{"formula": "monoclinic HfO2", "sg": "P21/c", "case": "Ba on Hf's site next to a vacancy of O, charge -1, spin 1/2, on the O site with 3 Hf at a mean 2.08 Å, about C1 symmetry, nucleus: O with 4 Hf at 2.17 to 2.27 Å, 2.19 Å from the atom with the most spin", "xc": "HSE", "isotropic part of the ¹⁷O hyperfine tensor [MHz]": -26.3, "anisotropic part b of the ¹⁷O hyperfine interaction (A∥ = a_iso + 2b) [MHz]": -6.13, "¹⁷O quadrupole coupling constant [MHz]": 0.47, "EFG asymmetry parameter η": 0.46, "spin density integrated over the atom's Voronoi cell [electrons]": 0.100, "spin-up minus spin-down s occupation in the atom's PAW sphere [electrons]": 0.003}
{"formula": "β-Ga2O3", "sg": "C2/m", "case": "S on O's site next to a vacancy of O, on the O site with 3 Ga neighbours at a mean 1.91 Å and the O site with 3 Ga neighbours at a mean 1.91 Å, net spin 0 μB at charge +2 and 1 μB at charge +1, in a metastable form at charge +2", "xc": "r2SCAN + one-dimensional multiphonon theory with HSE06 coupling", "remark": "one charge is never the lowest (negative U); one vibration describes it poorly; from an extrapolated curve; such values missed their lab check badly, and real capture can be far faster", "σn (direct multiphonon, 300 K, q = +2) [cm²]": 4.7e-14}
{"formula": "amorphous Si2N2O with 1.7 NH2, 3.4 OH and 3.4 NH per nm²", "case": "reaction NH2* + H2S → SH* + NH3 (surface group's replacement), 1.18 nm² cell", "xc": "r2SCAN+rVV10", "remark": "not checked against measurements; its edge-sharing tetrahedra may be unusually reactive; one patch of a glass that a learned potential made; the by-product is still bonded", "ΔE (separated reactants → adsorbed products, before desorption) [eV]": -0.13, "energy change on desorption of the product molecule (adsorbed → gas) [eV]": 0.13}
{"formula": "SiH4* → SiH3* + H* over Si-terminated TaSi2(10-12) in the presence of 7.9 CH3O per nm²", "case": "lateral cell area: 1.53 nm²", "xc": "optB88-vdW//rev-vdW-DF2", "remark": "the same calculation in rev-vdW-DF2 missed its lab check on clean surfaces' barriers; the layer has a lower arrangement that the search missed; the surface itself rearranges; counts from the reactant's rearranged layer; the top may be too high, as its layer is in a higher form than the reactant's; the search may have missed a lower arrangement of the layer; may include a further rebuilding of the surface; any barrier to entering the layer is left out", "TS energy vs. gas-phase reactant [eV]": 0.24}
{"formula": "AlN", "case": "Zn_{Al}-Zn_{Al} pair, charge 0, spin 1, about Cs symmetry, nucleus: Zn with 4 N at 1.94 to 2.30 Å, part of the defect, 1.98 Å from the atom with the most spin", "xc": "DD-PBE0 on HSE06 geometries", "remark": "sensitive to the k-mesh; the isotropic part lacks core polarization", "⁶⁷Zn Fermi contact parameter a [MHz]": -28.7, "⁶⁷Zn anisotropic hyperfine constant b (A∥ = a + 2b) [MHz]": 3.90}
{"formula": "β-Si3N4(0001) slab with 6.0 F and 6.0 NH per nm² on its surface", "case": "surface F atom (bonded to Si, and to Ta of the adsorbate; level with the adsorbate-free surface's top heavy atom) beside intact adsorbed TaCl5, coverage = 0.67/nm2", "xc": "r2SCAN on r2SCAN+rVV10 geometries", "ground-state Bader charge of F [e]": -0.87, "Bader charge on F in the core-hole state, including the charge of the hole [e]": -0.08}
{"formula": "α-cristobalite SiO2(101) surface with 4.9 single silanol groups per nm²", "case": "band of the O-H stretch of OH bonded to Hf and Si (one mode per cell) at the reacting site after the step O-HfBr3* + H2O → O-HfBr2(OH)* + HBr (earlier: HfBr4 binds at O-H and loses Br as HBr), A_cell = 1.6 nm²", "xc": "rev-vdW-DF2", "remark": "the product may have lower forms", "average length of the stretching bonds [Å]": 0.976}
{"formula": "HfZrO4", "sg": "Pc", "case": "N_{O}, O site, 2 Hf + 1 Zr neighbours at a mean 2.11 Å, net moment 0 μB at charge +1 and 1 μB at charge 0", "xc": "HSE", "remark": "a lower electronic state was found; one charge is never the lowest (negative U); one vibration describes it poorly; from an extrapolated curve; such barriers missed their lab check, and real ones can be far lower", "electron capture barrier Eb (classical, CCD, initial charge state q = +1) [eV]": 0.03, "Marcus barrier for electron capture in charge state +1 [eV]": 0.02}
{"formula": "InGaZnO4 (amorphous, surface OH: 6.9 nm⁻²)", "case": "band of the Sn-O stretch of O bonded to Ga, In and Sn (mixed with the In-O stretch of O bonded to Ga, In and Sn; Ga-O stretch of O bonded to Ga, In and Sn; one mode per cell) at the reacting site after the step O-SnMe3* + H2O → O-SnMe2(OH)* + CH4 (earlier: SnMe4 binds at O-H and loses Me as CH4), A_cell = 1.2 nm²", "xc": "GGA-PBEsol", "remark": "such values missed their lab check in r2SCAN+rVV10; one small patch, and a learned potential made the glass; another conformer than in r2SCAN+rVV10; the product may have lower forms", "harmonic wavenumber [1/cm]": 487}
{"formula": "luzonite Ga3AlAs4", "sg": "P-43m", "case": "Cd_{Ga}, ordered phase of the alloy", "xc": "r2SCAN with HSE06 band edges", "remark": "this method missed its lab check", "max. stable charge state q [e]": 0.00, "lowest stable defect charge state [e]": -1}
{"formula": "the aqueous cleavage of the Ge-Si bond of GeH2(SiH3)-SiH3 (a cluster model of SiGe) by OH⁻", "case": "2 further explicit waters, etchant at 1 mol/L, direct path with no adduct", "xc": "ωB97M-V/SMD//B3LYP-D4", "remark": "this method missed its lab check; the change with temperature is unreliable; ωB97M-V's barriers for Ge and SiGe are far above those from measured etch rates", "Gibbs free energy barrier at 80 °C (largest rise from the reactants or any preceding minimum) [kJ mol⁻¹]": 111.9, "log10 of the Eyring rate constant per bond (s⁻¹) at 80 °C and 1 M etchant": -3.7}
{"formula": "InP", "sg": "F-43m", "case": "Ge on In's site at the perfect screw dislocation, Burgers vector 1/2⟨110⟩, line along ⟨110⟩, core structure: glide set, reconstructed with a double period, one defect per 16.7 Å of line", "xc": "HSE06 on r2SCAN geometries", "remark": "the same calculation in r2SCAN missed its lab check in Si", "defect–dislocation binding energy at EF = EV + 0.55 eV, positive for attraction [eV]": 0.31, "defect–dislocation binding energy at EF = EV + 1.25 eV, positive for attraction [eV]": 0.56}
{"formula": "gaseous SiCl2(NMe2)", "case": "name: dichloro(dimethylamido)silicon", "xc": "G0W0@ωB97X-D3(BJ)//ωB97X-D3(BJ)", "remark": "not checked against measurements", "ionisation energy of occupied level 1, counted from the highest, degenerate levels grouped [eV]": 8.1, "ionisation energy of occupied level 2, counted from the highest, degenerate levels grouped [eV]": 9.5, "ionisation energy of occupied level 3, counted from the highest, degenerate levels grouped [eV]": 10.2, "ionisation energy of occupied level 4, counted from the highest, degenerate levels grouped [eV]": 11.7, "ionisation energy of occupied level 5, counted from the highest, degenerate levels grouped [eV]": 12.0, "ionisation energy of occupied level 6, counted from the highest, degenerate levels grouped [eV]": 12.3}
{"formula": "H loss from SiH3N(CH3)2* to give SiH2N(CH3)2* and H* on the Si-terminated (10-12) facet of NbSi2 already carrying 16.3 F adatoms per nm²", "case": "lateral cell area: 1.53 nm²", "xc": "rev-vdW-DF2", "remark": "the layer has a lower arrangement that the search missed; the surface itself rearranges; the layer rearranges into a higher form than its reference, and a lower one may exist; may include a further rebuilding of the surface", "breaking Si-H bond distance at the TS [Å]": 2.34, "magnitude of the imaginary vibrational wavenumber at the saddle point, slab kept rigid [1/cm]": 645, "net atomic Bader charges summed over the adsorbate in the transition state [e]": 0.12, "ZPE correction to the forward barrier [eV]": -0.03}
{"formula": "HCOOH adsorbed on Ru(0001) precovered with 5.9 O per nm²", "case": "1.02 nm² cell", "xc": "rev-vdW-DF2", "remark": "this method missed its lab check on clean surfaces", "adsorption energy, with more negative values meaning stronger binding [eV]": -1.00, "shift in adsorption energy vs. the clean surface (positive if weaker) [eV]": -0.16}
{"formula": "hexagonal La2O3", "sg": "P-3m1", "case": "Si on La's site, net spin 1 μB at charge 0 and 0 μB at charge -1, in a metastable form at charge 0", "xc": "DD-r2SCAN + one-dimensional multiphonon theory with HSE06 coupling", "remark": "one charge is never the lowest (negative U); depends on where the coupling is taken; such values missed their lab check badly, and real capture can be far faster", "σn (direct multiphonon, 300 K, q = 0) [cm²]": 2.2e-16}
{"formula": "the reaction Al(CH3)2Cl* → Al(CH3)2* + Cl* on Al-terminated γ-TiAl(110) precovered with 6.6 I per nm²", "case": "1.37 nm² cell", "xc": "harmonic transition-state theory on RPBE//rev-vdW-DF2", "remark": "the surface itself rearranges; the layer rearranges into a higher form than its reference, and a lower one may exist; may include a further rebuilding of the surface; any barrier to entering the layer is left out; may be too fast, as any rise to the separated fragments isn't counted", "log10 γ (reaction probability per gas-phase collision with the surface, no blocking by the layer, 300 °C)": -13.4}
{"formula": "supported 6-atom Re cluster on adsorbate-free C54-TiSi2(001)", "case": "lowest total energy among the structures sampled, no cluster-surface reaction", "xc": "RPBE", "remark": "the same calculation in r2SCAN+rVV10 missed its lab check; rests on an intact structure that is metastable against reacting with the surface; the thin slab distorts; the surface is metastable, as it has a lower form", "energy gain per atom on clustering of isolated adatoms (positive if clustering is favourable) [eV]": 0.78, "binding energy of one atom to the rest of the adsorbed cluster, relative to an isolated adatom (positive if bound) [eV]": 0.64, "formation energy per atom relative to the bulk metal [eV]": 1.27, "average binding energy per atom of the supported cluster, free-atom reference (positive = bound) [eV]": 5.77, "energy required to break up into separate 4- and 2-atom clusters on the surface [eV]": 0.63, "energy required to break up into separate 3- and 3-atom clusters on the surface [eV]": 2.04}
{"formula": "gaseous Ge(OH)2", "case": "name: dihydroxogermanium", "xc": "binary-encounter-Bethe (BEB) theory on G0W0 levels//ωB97X-D3(BJ)", "remark": "not checked against measurements", "electron energy at the ionization cross section maximum [eV]": 80}
{"formula": "ZrC", "sg": "Fm-3m", "case": "gold diffusion via vacancies, C-site substitutional–vacancy pair, vacancy also on the C site", "xc": "r²SCAN", "q_Bader(Au) at the transition state [e]": -1.04, "Au magnetic moment at the saddle point [μB]": 0, "relaxation volume ΔV_rel at the transition state [Å³]": 24.2, "d_min(Au-C) at the TS [Å]": 2.32, "d_min(Au-Zr) at the TS [Å]": 2.57}
{"formula": "interstitial F at the Σ9 (221)[1-10] symmetric tilt grain boundary in fluorite CoSi2", "case": "GB solute coverage = 0.79 atoms nm⁻²", "xc": "r²SCAN", "remark": "not checked against measurements", "minimum E_seg with respect to an equivalent bulk CoSi2 site (negative if bound) [eV]": -0.38}
{"formula": "rutile SnO2", "sg": "P42/mnm", "case": "Sb on Sn's site next to Zn on Sn's site, charge +1, spin 1, about C1 symmetry, nucleus: Sb with 6 O at 1.94 to 2.03 Å, part of the defect, 4.97 Å from the atom with the most spin", "xc": "DD-PBE0 on HSE06 geometries", "CQ(¹²¹Sb) [MHz]": -90.8, "spin density integrated over the atom's Voronoi cell [electrons]": 0.000}
{"formula": "Se vacancy with added 2 H near the interface of amorphous Al2O3 on monolayer WSe2", "case": "within 1L WSe2, 1.6 Å away from interface no. 1", "xc": "TASK", "remark": "one site in one model; shallow levels aren't counted; includes a wider rearrangement of the stack", "most stable charge state for EF at the valence band maximum of monolayer WSe2 [e]": 2, "q_stable (EF = E_CBM of monolayer WSe2) [e]": -2}
{"formula": "Cu (fcc) sigma-3 (112)[1-10] symmetric tilt grain boundary containing Cr", "case": "1 solute atom per 0.63 nm²", "xc": "GGA-PBEsol", "remark": "only its sign in r2SCAN was checked against measurements", "Rice-Wang change in work of separation per solute atom, solute left in its as-cleaved position (negative if embrittling) [eV]": 0.15}
{"formula": "missing N atom near the interface of a Si3N4 film on GaN(1-100)", "case": "d = 2.5 Å from interface 2 into a-Si3N4, local coordination 3 × Si", "xc": "TASK", "remark": "one site in one model; one charge is only metastable; the glass itself may hold the carrier; not converged with the cell's size; the same calculation in HSE06 missed its lab check", "+3/+1 trap level above the GaN valence band edge [eV]": 0.70}
{"formula": "amorphous SiOCN network in which 11% of the atoms are hydrogen (simulation cell Si40O40N18C10H14)", "case": "reaction Si-C + HBr → Si-Br + H-C of one molecule with one Si-C bond, one typical site, d(Si–C) = 1.86 Å, ∠Si–C–X = 109°, 110° and 112° to this bond, attacked Si coordination 2 O + 1 N + 1 C, leaving C coordination 2 H + 2 Si", "xc": "transition-state theory on r2SCAN+rVV10", "remark": "not checked against measurements; the glass is a bond-switching model; may be several orders of magnitude too high; the highest of 2 saddles; a higher saddle may lie on the way; no tunnelling or back reaction", "log10 rate coefficient (s⁻¹, molecule already at the bond, 25 °C)": -21.7, "log10 per-bond rate (s⁻¹, equilibrated with 1 bar of gas, 25 °C)": -21.7}
{"formula": "substitutional W on an Hf site near the amorphous HfO2/amorphous SiO2 interface", "case": "d = 0.3 Å from interface 2 into a-HfO2, local coordination 7 × O", "xc": "HISS", "remark": "one site in one model; not converged with the cell's size; the same calculation in HSE06 missed its lab check", "thermodynamic charge-state transition energy (+2/+1) measured from the valence band top of amorphous HfO2 [eV]": 2.87, "thermodynamic charge-state transition energy (+1/0) measured from the valence band top of amorphous HfO2 [eV]": 3.62}
{"formula": "bixbyite In2O3", "case": "Mo_{In}-F_{i} pair, charge +1, spin 1/2, on the In site with 6 O at a mean 2.19 Å, about C1 symmetry, nucleus: In with 6 O at 2.13 to 2.22 Å, 3.42 Å from the atom with the most spin", "xc": "HSE", "remark": "the isotropic part lacks core polarization", "indium-115 isotropic HFC constant [MHz]": 133, "¹¹⁵In dipolar hyperfine coupling T (A∥ = A_iso + 2T) [MHz]": 2.04}
{"formula": "aqueous cleavage of the Si-O bond of Si(OH)3-OC(O)CH3 (a cluster model of deposited SiO2) by F⁻", "case": "with 3 extra explicit water molecules and 1 M etchant, via an associative route", "xc": "r2SCAN-D4/SMD//B3LYP-D4", "remark": "this method missed its lab check", "Gibbs free energy barrier at 25 °C (largest rise from the reactants or any preceding minimum) [kJ mol⁻¹]": 25.7, "log10 of the Eyring rate constant per bond (s⁻¹) at 25 °C and 1 M etchant": 8.3}
{"formula": "RuO2", "sg": "P42/mnm", "case": "argon hopping between interstitial positions", "xc": "r2SCAN+rVV10 on rescaled r2SCAN geometries", "remark": "not checked against measurements; run without spin, though r2SCAN would give the crystal moments; the small cell strains the interstitial, raising its energy; reaching this path from the most stable site may cost more", "migration energy for three-dimensional diffusion excluding zero-point energy [eV]": 1.30, "activation energy for three-dimensional migration including r2SCAN zero-point energy [eV]": 1.29}
{"formula": "rutile TiO2", "case": "Pd_{Ti}, M_tot = 2 μ_B at q = +2, M_tot = 1 μ_B at q = +1", "xc": "HISS", "remark": "the same atoms are lower as another defect; depends on the cell's size; such values missed their lab check", "effective phonon energy ħΩ in charge state +2, along the +2/+1 configuration coordinate [meV]": 34, "Franck–Condon relaxation energy in charge state +1 after a vertical transition from charge state +2 [eV]": 1.17, "dimensionless Huang–Rhys coupling constant S for the defect relaxing in charge state +1 from its charge +2 geometry": 29, "effective phonon energy ħΩ in charge state +1, along the +2/+1 configuration coordinate [meV]": 35, "luminescence band width at 0 K for capture of an electron by the defect with charge +2 [eV]": 0.52}
{"formula": "bare Mo(110)", "case": "band of the torsion of CH3 bonded to C (3 modes per cell) at the reacting site after the step SiH3(NiPr2) → SiH3* + NiPr2*, 1.1 nm² cell", "xc": "rev-vdW-DF2", "remark": "such values missed their lab check in r2SCAN+rVV10; the product may have lower forms", "harmonic freq. (intensity-weighted avg.) [1/cm]": 313}